Computed values

## HgCd2BeTe4 (space group Pm), ε_biax = -1.5% in the (010) plane
DFT (PBE) results
mean electron mass: 0.07 m_e

## Y6ScGaN8 (space group C2/m)
WC results
remark: doubtful: the gap is so narrow that the bands may be inverted
mean electron mass: 0.19 m_e

## ordered Sc0.6In0.2Al0.2N (space group Cm), +3.6% biaxial (100) strain at constant perpendicular cell length
DFT (PBEsol) results
mean electron mass: 0.49 m_e

## Sn2Ge3SiN8 (space group Cm)
DFT (PBE) results
mean electron mass: 0.18 m_e

## B3Al4NAs6 (space group R3m)
DFT (r2SCAN) results
mean electron mass: 0.24 m_e

## AgScRb2Br6 (space group Fm-3m), ε_biax = +3% in the (111) plane
DFT (PBE) results
mean electron mass: 0.53 m_e

## Li5PS4Cl2 (space group Amm2), uniaxial [010] strain of -0.75%
rev-vdW-DF2 results
mean electron mass: 1.27 m_e

## LiAsO2 (space group P3m1)
PBE+D3(BJ) results
mean electron mass: 1.08 m_e